{"compound": "lithium copper neptunium sulfide (Li3CuNp2S6)", "space_group": "C2/m", "method": "r²SCAN", "electron effective mass m* [m0]": 12.00}
{"compound": "lead niobium vanadium oxide (PbNbVO6)", "space_group": "P3", "method": "r²SCAN", "electron effective mass m* [m0]": 3.30}
{"compound": "sodium lithium bismuth sulfide (NaLi2Bi3S6)", "space_group": "C2/m", "method": "r²SCAN", "electron effective mass m* [m0]": 0.31}
{"compound": "francium potassium gadolinium fluoride (Fr2KGdF6)", "space_group": "P-1", "method": "r²SCAN", "electron effective mass m* [m0]": 1.20}
{"compound": "Mn2(BO3)F", "space_group": "Pnma", "method": "r2SCAN+U", "electron effective mass m* [m0]": 0.47}
{"compound": "UOBr2", "space_group": "Cm", "method": "r2SCAN+rVV10", "electron effective mass m* [m0]": 9.50}
{"compound": "sodium strontium cobalt oxide (Na2SrCoO4)", "space_group": "I-4", "method": "r2SCAN+U", "electron effective mass m* [m0]": 29.00}
{"compound": "C8H6S2", "space_group": "P21/c", "method": "r2SCAN+rVV10", "electron effective mass m* [m0]": 3.00}
{"compound": "ferric titanate", "space_group": "Cmc21", "method": "r2SCAN+U", "electron effective mass m* [m0]": 19.00}
{"compound": "strontium nickel fluoride (SrNiF4)", "space_group": "P21/c", "method": "r2SCAN+U", "electron effective mass m* [m0]": 23.00}
{"compound": "SrMgAsF", "space_group": "P4/nmm", "method": "r²SCAN", "electron effective mass m* [m0]": 0.40}
{"compound": "SrSnWO6", "space_group": "P-31c", "method": "r²SCAN", "electron effective mass m* [m0]": 0.86}
{"compound": "cesium strontium tin bromide (Cs2SrSnBr6)", "space_group": "P4/mmm", "method": "r2SCAN+rVV10", "electron effective mass m* [m0]": 0.28}
{"compound": "In2Se3", "space_group": "Cc", "measured": "In2Se3 (phase not stated): electron mass 0.24 m_e", "method": "r2SCAN+rVV10", "electron effective mass m* [m0]": 0.15}
{"compound": "RbCu2SbBr6", "space_group": "R-3", "method": "r2SCAN+rVV10", "electron effective mass m* [m0]": 0.75}
{"compound": "Sr3CaBr6Cl2", "space_group": "C2/m", "method": "r2SCAN+rVV10", "electron effective mass m* [m0]": 0.44}
{"compound": "francium titanium selenide (FrTiSe2)", "space_group": "C2/c", "method": "r2SCAN+rVV10", "electron effective mass m* [m0]": 1.90}
{"compound": "BaGa2SiS6", "space_group": "P1", "method": "r²SCAN", "electron effective mass m* [m0]": 0.50}
{"compound": "RbTl3Cl4", "space_group": "Cmmm", "method": "r2SCAN+rVV10", "electron effective mass m* [m0]": 0.43}
{"compound": "thallium strontium thorium chloride (Tl2SrThCl8)", "space_group": "Pmmm", "method": "r2SCAN+rVV10", "electron effective mass m* [m0]": 11.00}
{"compound": "sodium aluminum carbonate hydroxide", "space_group": "Imma", "method": "r²SCAN", "electron effective mass m* [m0]": 0.57}
{"compound": "Cs2Pd(CO3)2", "space_group": "C2/m", "method": "r²SCAN", "electron effective mass m* [m0]": 1.00}
{"compound": "C5H9O4PS", "space_group": "Pna21", "method": "r2SCAN+rVV10", "electron effective mass m* [m0]": 3.20}
{"compound": "Ag2RuCl6", "space_group": "P-1", "method": "r2SCAN+rVV10", "electron effective mass m* [m0]": 2.20}